beta-gallium oxide (C2/m), (Ca_Ga–Zr_Ga) defect complex, charge +1, spin 1/2, on the Ga site with 6 O at a mean 2.00 Å and the Ga site with 6 O at a mean 2.00 Å, about C1 symmetry, nucleus: Ga with 4 O at 1.80 to 1.91 Å, 1.91 Å from the atom with the most spin | HSE06 | nuclear quadrupole coupling constant (NQCC) of gallium-69 37.1 MHz | quadrupole asymmetry parameter 0.30 | Voronoi spin population of the atom -0.005 electrons | atomic s spin population ρ_s (PAW sphere) -0.004 electrons | site-projected net spin of p character (PAW sphere) -0.009 electrons | d-orbital spin population in the atom's PAW sphere 0.005 electrons
wurtzite GaN (P63mc), Os on Ga's site, charge 0, spin 1/2, about Cs symmetry, nucleus: Ga with 4 N at 1.95 to 1.96 Å, 3.19 Å from the atom with the most spin, mean of 2 alike | PBEsol on HSE06 geometries | nuclear quadrupole coupling constant (NQCC) of gallium-69 -3.06 MHz | Voronoi spin population of the atom 0.006 electrons
rutile germanium dioxide, (Ga_Ge–Ga_Ge) defect complex, charge 0, spin 1, about Cs symmetry, nucleus: Ga with 6 O at 1.89 to 2.06 Å, part of the defect, 2.06 Å from the atom with the most spin | PBEsol on HSE06 geometries (remark: not a gapped ground state in this method) | nuclear quadrupole coupling constant (NQCC) of gallium-69 -11.9 MHz | Voronoi spin population of the atom -0.005 electrons
HfZrO4 (Pc), Ga on Hf's site next to La on Hf's site, polar orthorhombic phase, Hf and Zr in alternate (001) planes, charge -1, spin 1/2, about C1 symmetry, nucleus: Ga with 4 O at 1.88 to 1.93 Å, part of the defect, 2.81 Å from the atom with the most spin | PBEsol on HSE06 geometries (remark: this charge is never the stable one) | nuclear quadrupole coupling constant (NQCC) of gallium-69 -30.5 MHz | Voronoi spin population of the atom -0.004 electrons
α-quartz SiO2 (P3221), As on Si's site next to Ga on Si's site, charge -1, spin 1/2, about C1 symmetry, nucleus: Ga with 4 O at 1.80 to 1.82 Å, part of the defect, 3.25 Å from the atom with the most spin | DD-PBE0 on HSE06 geometries (remark: this charge is never the stable one) | nuclear quadrupole coupling constant (NQCC) of gallium-69 6.95 MHz | Voronoi spin population of the atom 0.006 electrons